Simulation summary

AM05 gives bcc Ta (+2% uniaxial strain along [001], other dimensions held) a product of resistivity and electron mean free path in the ab plane of 4.267 10⁻¹⁶ Ω m² and an out-of-plane (c-axis) ρλ product of 4.490 10⁻¹⁶ Ω m².
PBEsol gives Ba4SrTe5 (space group R-3m) an orientationally averaged refractive index in the long-wavelength limit of 2.504.
HSE06 predicts that tetragonal Zr$_2$Pt$_2$GaSb (space group I$\bar{4}$2d, tetragonal) has a calculated E$_{gap}$ of 1.41 eV.
PBEsol predicts that monoclinic Ag$_2$CuAl (space group P2/m, monoclinic) has a lowest zone-centre optic mode frequency (negative when imaginary) of 45.64 cm^-1, an electron-phonon coupling parameter of 0.353 and an electron MFP at 300 K of 13.90 nm.
MS0 gives tetragonal PtPd$_3$ (space group I4/mmm, tetragonal) a volume per atom of 14.5 Å^3/atom.
LDA gives cubic Pt$_7$Ni (space group Fm$\bar{3}$m, cubic) a density of states within about 0.2 eV of the Fermi energy of 1.767 states/eV per atom, a spin polarisation near the Fermi level of -23.48 % and a maximum site-projected spin moment of 0.822 μB.
AM05 predicts that trigonal YAu$_2$As$_2$ (space group P$\bar{3}$m1, trigonal) has a density of states within about 0.2 eV of the Fermi energy of 0.275 states/eV per atom.
SCAN predicts that rhombohedral LaYPS (space group R3m, rhombohedral) (remark: doubtful: it includes the strain energy of another functional's geometry) has an enthalpy of formation of -2.18 eV/atom.